## CsTlIn2Br4 (No. 10)
BLYP results
remark: doubtful
hole effective mass mh* harmonically averaged over directions: 1.502 m0

## SnHgSe2 (No. 186)
r2SCAN+rVV10 results
remark: doubtful
hole effective mass mh* harmonically averaged over directions: 1.000 m0

## KLiZnO2 (No. 156)
LDA results
hole effective mass mh* harmonically averaged over directions: 1.068 m0

## KLa2FeO6 (No. 148)
r2SCAN+rVV10 results
hole effective mass mh* harmonically averaged over directions: 1.781 m0
highest spin moment of any atom: 2.509 Bohr magnetons

## Sr2ZnCdC4N8 (No. 38)
r²SCAN results
hole effective mass mh* harmonically averaged over directions: 1.629 m0
highest Gamma-point phonon wavenumber of the calculated cell: 2238 cm⁻¹

## YInSSe (No. 160)
r²SCAN results
hole effective mass mh* harmonically averaged over directions: 0.349 m0

## BaMg2As2O8 (No. 148)
r²SCAN results
hole effective mass mh* harmonically averaged over directions: 1.966 m0

## K2HfF4Br2 (No. 12)
PBEsol results
remark: doubtful: two programs disagree under PBEsol
hole effective mass mh* harmonically averaged over directions: 7.989 m0

## CsIrS2 (R3m)
WC results
hole effective mass mh* harmonically averaged over directions: 0.904 m0

## Cd3Ga3Te2SeI3 (No. 157)
rVV10 results
hole effective mass mh* harmonically averaged over directions: 0.258 m0
polycrystalline shear modulus in the Voigt-Reuss-Hill approximation: 11.30 GPa
Young's modulus (Voigt–Reuss–Hill average): 29.11 GPa
second-order elastic constant C11: 49.32 GPa
second-order elastic constant C12: 14.69 GPa

## CdMg3O4 (R3m)
LDA results
hole effective mass mh* harmonically averaged over directions: 1.056 m0

## Al8AsN7 (No. 216)
HSE06 results
hole effective mass mh* harmonically averaged over directions: 0.464 m0